{"formula": "(CH3)3CN elimination from Mo((CH3)3CN)2(N(CH3)2)2* to Mo((CH3)3CN)(N(CH3)2)2* + (CH3)3CN* on Mo(110) with a CO precoverage of 9.1 per nm²", "case": "A = 1.75 nm²", "xc": "harmonic transition-state theory on rev-vdW-DF2", "remark": "this method missed its lab check on clean surfaces' barriers; the barrier may be far too high, as the path may not begin at the reactant's lowest pose; the layer rearranges into a higher form than its reference, and a lower one may exist; only an estimate, as no saddle converged; may be too fast, as any rise to the separated fragments isn't counted", "log10 of the forward rate constant in s⁻¹ (200 °C)": -25.5, "log10 of the forward rate constant in s⁻¹ (300 °C)": -19.4, "log10 of the forward rate constant in s⁻¹ (400 °C)": -15.2, "log10 of the reaction probability per collision from the gas (300 °C, if the layer doesn't block it)": -31.0}
{"formula": "reaction Cu(CH3CH(CH2)CH3)* → Cu(CH3C(CH2)CH3)* + H* on Al/Cu-terminated η2-CuAl(001) (axes b < c < a)", "xc": "harmonic transition-state theory on optB88-vdW//rev-vdW-DF2", "remark": "the same calculation in rev-vdW-DF2 missed its lab check on barriers; the barrier may be too low, as DFT didn't follow the whole path", "log10 of the forward rate constant in s⁻¹ (200 °C)": 5.1, "log10 of the forward rate constant in s⁻¹ (300 °C)": 6.5, "log10 of the forward rate constant in s⁻¹ (400 °C)": 7.5, "log10 of the backward rate constant in s⁻¹ (300 °C, per site at unit coverages)": 7.8}
{"formula": "the reaction SiF4* → SiF3* + F* on Co/Si-terminated CoSi2(110)", "xc": "harmonic transition-state theory on RPBE//rev-vdW-DF2", "log10 of the forward rate constant in s⁻¹ (200 °C)": -1.2, "log10 of the forward rate constant in s⁻¹ (300 °C)": 1.0, "log10 of the forward rate constant in s⁻¹ (400 °C)": 2.6, "log10 of the backward rate constant in s⁻¹ (300 °C, per site at unit coverages)": 0.3, "log10 of the reaction probability per collision from the gas (300 °C)": -14.7}
{"formula": "reaction Rh(cod)(Cp)* → Rh(cod)* + (Cp)* on Rh(111) precovered with 7.6 CO per nm²", "case": "1.57 nm² cell, cod: 1,5-cyclooctadiene", "xc": "harmonic transition-state theory on rev-vdW-DF2", "remark": "this method missed its lab check on clean surfaces' barriers; the path may rise further; only an estimate, as no saddle converged; may be too fast, as any rise to the separated fragments isn't counted", "log10 of the forward rate constant in s⁻¹ (200 °C)": 8.0, "log10 of the forward rate constant in s⁻¹ (300 °C)": 8.7, "log10 of the forward rate constant in s⁻¹ (400 °C)": 9.3}
{"formula": "B–H bond scission in adsorbed BH to give adatoms on fluorine-precovered Ir(211) (14.6 F atoms/nm²)", "case": "A = 1.09 nm²", "xc": "harmonic transition-state theory on rev-vdW-DF2", "remark": "this method missed its lab check on clean surfaces' barriers; the layer rearranges into a higher form than its reference, and a lower one may exist; the layer has a lower arrangement that the search missed; the layer rearranges into a lower form than its reference", "log10 of the forward rate constant in s⁻¹ (200 °C)": 6.4, "log10 of the forward rate constant in s⁻¹ (300 °C)": 7.6, "log10 of the forward rate constant in s⁻¹ (400 °C)": 8.5}
{"formula": "dissociation of adsorbed HCl into adsorbed Cl and H on Al-terminated RuAl(100) precovered with 5.6 Cl per nm²", "case": "A = 1.07 nm²", "xc": "harmonic transition-state theory on optB88-vdW//rev-vdW-DF2", "remark": "the same calculation in rev-vdW-DF2 missed its lab check on clean surfaces' barriers; an adsorbed state may be short-lived; the search may have missed a lower arrangement of the layer", "log10 of the forward rate constant in s⁻¹ (200 °C)": 9.2, "log10 of the forward rate constant in s⁻¹ (300 °C)": 9.9, "log10 of the forward rate constant in s⁻¹ (400 °C)": 10.4}
{"formula": "the reaction BH3* → BH2* + H* on Ru(10-15) precovered with 1.8 acac per nm²", "case": "1.69 nm² cell, acac: acetylacetonate", "xc": "harmonic transition-state theory on optB88-vdW//rev-vdW-DF2", "remark": "the same calculation in rev-vdW-DF2 missed its lab check on clean surfaces' barriers; the barrier may be too high, as the path starts above the reactants' lowest state", "log10 of the forward rate constant in s⁻¹ (200 °C)": 9.0, "log10 of the forward rate constant in s⁻¹ (300 °C)": 9.8, "log10 of the forward rate constant in s⁻¹ (400 °C)": 10.3, "log10 of the backward rate constant in s⁻¹ (300 °C, per site at unit coverages)": 4.6}